{"compound": "LaPd2In", "space_group": "P63/mmc, No. 194", "system": "(10-10)-oriented surface, 8.0 Å slab", "method": "r2SCAN", "calculated band gap [eV]": 0.00}
{"compound": "SnGeO4", "space_group": "I-4m2, No. 119", "system": "(100)-oriented surface, 5.9 Å slab", "method": "HSE06@PBE", "calculated band gap [eV]": 2.96}
{"compound": "CdZn2S3", "space_group": "I-4m2, No. 119", "method": "PBE+U", "calculated band gap [eV]": 1.80}
{"compound": "MgZnCl4", "space_group": "C2/m, No. 12", "system": "two-dimensional crystal, number of layers: 2", "method": "r2SCAN+D3(BJ)", "calculated band gap [eV]": 5.19}